Simulation summary

Task: estimate the rev-vdW-DF2//r2SCAN+rVV10 result for Hf(NO3)4 adsorbed on a full inhibitor layer of acetylacetone (enol) (bound by Hacac → C5H7O2* + ½ H2; 2.7 per nm²) on W (110), bare (1.48 nm² supercell) (remark: not checked against measurements).
Answer: molecular E_ads, negative for exothermic adsorption -0.73 eV

Q: What does optB88-vdW//r2SCAN+rVV10 give for H2 adsorbed on a full inhibitor layer of ethanol (bound by EtOH + OH* → C2H5O* + H2O; 5.9 per nm²) on amorphous HfO2 with 6.7 OH per nm² (1.19 nm² cell) (remark: r2SCAN+rVV10 missed its lab check on layers' densities and losses; one patch of a glass that a learned potential made; the reference surface relaxed to a lower form)?
A: The molecular E_ads, negative for exothermic adsorption is -0.14 eV.

Task: estimate the HSE06-D3(BJ)//r2SCAN+rVV10 result for W(CO)6 adsorbed on a full inhibitor layer of (dimethylamino)trimethylsilane (bound by SiMe3(NMe2) + H* → SiC3H9* + C2H7N; 2.8 per nm²) on a-SiO2 with a surface OH coverage of 4.1 per nm² (1.45 nm² supercell) (remark: not checked against measurements; one patch of a glass that a learned potential made; the slab has a lower form).
Answer: molecular E_ads, negative for exothermic adsorption -0.64 eV

Q: What does r2SCAN+rVV10 give for trichloro(propyl)silane adsorbed on amorphous Si3N4 with 4.3 NH2 and 4.3 NH per nm² (1.16 nm² cell) (remark: not checked against measurements; one patch of a glass that a learned potential made; the slab has a lower form)?
A: The molecular E_ads, negative for exothermic adsorption is -0.68 eV.

Task: estimate the r2SCAN+rVV10 result for bis(ethylcyclopentadienyl)ruthenium adsorbed on a full inhibitor layer of trimethoxy(propyl)silane (bound by Si(nPr)(OMe)3 → SiC5H13O2* + CH2O* + ½ H2; 2.0 per nm²) on Mo (110), bare (1.54 nm² supercell) (remark: not checked against measurements).
Answer: molecular E_ads, negative for exothermic adsorption -0.79 eV

Q: What does RPBE//r2SCAN+rVV10 give for dicarbonyl(cyclopentadienyl)cobalt adsorbed on Ru (0001), bare (1.01 nm² supercell) (remark: not checked against measurements)?
A: The molecular E_ads, negative for exothermic adsorption is -1.30 eV.

Task: estimate the optB88-vdW//r2SCAN+rVV10 result for bis(ethylcyclopentadienyl)ruthenium adsorbed on bare TiN(100) (1.16 nm² cell) (remark: not checked against measurements; its electronic state is in doubt).
Answer: molecular E_ads, negative for exothermic adsorption -1.10 eV

Q: What does HSE06-D3(BJ)//r2SCAN+rVV10 give for W(CO)6 adsorbed on amorphous Al2O3 with 7.2 OH per nm² (1.11 nm² cell) (remark: not checked against measurements; includes a surface proton's move; one patch of a glass that a learned potential made; the slab has a lower form)?
A: The molecular E_ads, negative for exothermic adsorption is -0.91 eV.

Task: estimate the HSE06-D3(BJ)//r2SCAN+rVV10 result for SiCl4 adsorbed on clean p(2×2)-reconstructed Si(100) surface with asymmetric dimers (1.18 nm² supercell) (remark: not checked against measurements).
Answer: molecular E_ads, negative for exothermic adsorption -0.63 eV

Q: What does r2SCAN+rVV10 give for bis(ethylcyclopentadienyl)ruthenium adsorbed on a full inhibitor layer of diethyl sulfide (bound by Et2S → C4H9S* + ½ H2; 2.7 per nm²) on Cu (111), bare (1.48 nm² supercell) (remark: not checked against measurements)?
A: The molecular E_ads, negative for exothermic adsorption is -0.65 eV.

Task: estimate the RPBE//r2SCAN+rVV10 result for HfCl4 adsorbed on Co(0001)-(1×1)-H with H in fcc sites (0.84 nm² supercell) (remark: not checked against measurements).
Answer: molecular E_ads, negative for exothermic adsorption 0.27 eV